Computed values

RPBE run on Pd/Rh(111) (ε = −1.3%) finished: center of the d band = -2.22 eV, minimum exchange energy with the second layer = 0.55 eV, OH adsorption energy minus the scaling prediction = 0.11 eV
RPBE run on (111) surface of palladium strained by +2% and held at 180 °C finished: center of the d band = -1.66 eV, minimum exchange energy with the second layer = 0.00 eV
RPBE run on Ir(111) at +2% strain, 150 °C finished: center of the d band = -2.03 eV, minimum exchange energy with the second layer = 0.00 eV, energy of CO adsorption = -1.74 eV
Our DFT code (PBE) run on Pd on Ag(111) finished: center of the d band = -1.62 eV, minimum exchange energy with the second layer = -0.39 eV, OH adsorption energy minus the scaling prediction = 0.05 eV, η(ORR) = 1.06 V
VASP (RPBE) run on Pt/Pd/Ir(111), 110 °C finished: center of the d band = -2.06 eV, minimum exchange energy with the second layer = 0.02 eV, M–CO stretching frequency of atop CO = 478 cm-1, desorption temperature = 346 K, fractional surface coverage (θ) of CO = 0.26 ML
VASP (RPBE) run on Rh/Ru/Ir(111) slab at T = 50 °C with an applied strain of −1% finished: center of the d band = -1.92 eV, minimum exchange energy with the second layer = 0.41 eV, energy of CO adsorption = -1.38 eV, M–CO stretching frequency of atop CO = 459 cm-1
Our DFT code (PBE) run on Rh(111)-supported Rh3Ag with an applied strain of +2% at 200 °C finished: center of the d band = -1.74 eV, minimum exchange energy with the second layer = 0.76 eV, ν_C–O (on-top CO) = 2013 cm-1, desorption temperature = 593 K, fractional surface coverage (θ) of CO = 0.50 ML